First-principles data

Q: What does DD-RSH-CAM give for a Taᵢ center in YAG (Y₃Al₅O₁₂)?
A: The nearest-neighbour distance d_NN of Ta (neighbour: O), charge +5 is 1.84 Å, the nearest-neighbour distance d_NN of Ta (neighbour: O), charge +4 is 1.86 Å, the nearest-neighbour distance d_NN of Ta (neighbour: O), charge +3 is 1.93 Å, the nearest-neighbour distance d_NN of Ta (neighbour: O), charge +2 is 1.87 Å, the nearest-neighbour distance d_NN of Ta (neighbour: O), charge +1 is 1.95 Å and the nearest-neighbour distance d_NN of Ta (neighbour: O), charge -1 is 2.16 Å.

Task: estimate the B2GP-PLYP-D3(BJ)//ωB97X-D3(BJ) result for the gas-phase DEA reaction CHF₂CH₂ + e⁻ → C₂H₃F + F⁻ (parent molecule: 2,2-difluoroethyl radical) (remark: not checked against measurements).
Answer: thermochemical onset at 0 K -1.11 eV

Task: estimate the ωB97M-V/SMD//B3LYP-D4 with no outer waters result for aqueous [Pd(OH)2(H2O)4]²⁺ (octahedral, singlet).
Answer: lowest Pd–OH WBI 0.66, WBI_max(Pd–OH) 0.67, smallest WBI between Pd and a coordinated water molecule 0.23 and max Wiberg BO for Pd–aqua bonds 0.36

Q: What does vdW-DF2 give for SiCl₂ adsorbed on Ru(0001)-(2×2)-O with 0.25 ML O in hcp hollows (adsorbed as the whole molecule, 0.99 per square nanometre) (remark: a bond of the surface opens)?
A: The shortest Si(adsorbate)-Ru(surface) bond length is 2.40 Å.

Task: estimate the r2SCAN meta-GGA result for Ge (Fd-3m) (under a constant hydrostatic tension of 2 GPa, in tension along [100], other stresses relaxed, stress and strain counted from the hydrostatic state).
Answer: volumetric strain at a tensile strain of 15% 10.3 %, volumetric strain at a tensile strain of 17.5% 12.1 %, volumetric strain at a tensile strain of 20% 14.0 %, volumetric strain at a tensile strain of 22.5% 15.8 %, volumetric strain at a tensile strain of 25% 17.8 % and volumetric strain at a tensile strain of 27.5% 19.1 %

Task: estimate the HSE06 hybrid DFT result for wurtzite AlN alloyed with Sc at 33.3% of the cation sites (fully relaxed Al₃₂Sc₁₆N₄₈ supercell, one special quasi-random structure) (remark: this method missed its lab check).
Answer: calculated electronic band gap (counting any defect levels) 4.60 eV

Q: What does DD-PBE0 on r2SCAN geometries give for an extra Li atom in hydrogenated amorphous silicon carbide (SiC:H) with 42% H (E_F = E_CBM − E_g/2) (remark: not checked against measurements; the glass is a bond-switching model)?
A: The q of the most stable charge state is 1 e.

Q: What does vdW-DF2 give for thiophene adsorbed on bare RuAl(110) (adsorbed as the whole molecule, 1.00 per square nanometre) (remark: at best metastable, as a reacted form is lower in r2SCAN+rVV10)?
A: The shortest S(adsorbate)-Ru(surface) bond length is 2.52 Å.

Task: estimate the r2SCAN+rVV10//rev-vdW-DF2 result for cleavage of fluorine from surface-bound SiClF, with SiCl and F both staying adsorbed, on NiSi₂(111) terminated by silicon (remark: the same calculation in rev-vdW-DF2 missed its lab check).
Answer: intrinsic activation energy of the surface step, from the adsorbed reactant 0.60 eV

Q: What does r2SCAN+rVV10 give for wurtzite AlN with Zn on 8.33% of the cation sites and Si on 8.33% of the cation sites ((0001) film at +1% biaxial strain, one quasi-random Al40Zn4Si4N48 cell, single domain) (remark: not checked against measurements)?
A: The C11 is 378 GPa, the C12 is 124 GPa, the C13 is 106 GPa, the C33 is 353 GPa and the C44 is 119 GPa.

Q: What does LAK on r2SCAN geometries give for an O atom (bonded to 2 In and 1 Ga; 3.16 Å from the defect) (the higher in coupling of 2 such) at interstitial H (charge +1; as a hydroxyl; nearest metals In at 2.7 Å, In at 2.8 Å, In at 2.9 Å, In at 2.9 Å and In at 3.0 Å) in amorphous In-Ga-Zn-O (In:Ga:Zn = 2:3:1) (remark: such values missed their lab check; a learned potential made the glass)?
A: The ¹⁷O QCC (C_Q) is 5.84 MHz.

Q: What does r2SCAN meta-GGA give for an O vacancy with added 2 H near the interface of Al2O3 on Si(001) (0.2 Å into the amorphous Al2O3 from interface 1, the upper (001) face of Si against Al2O3) (remark: one site in one model; this method missed its lab check)?
A: The d(Si-H), q = 0 is 1.488 Å, the harmonic Si-H stretch wavenumber, charge state 0 is 2192 1/cm, the anharmonic ν̃(Si–H) stretch, charge state 0 is 2129 1/cm, the harmonic Si-D stretch wavenumber at charge state 0 is 1577 1/cm and the Si-D local vibrational mode (LVM) frequency with anharmonic correction, charge state 0 is 1544 1/cm.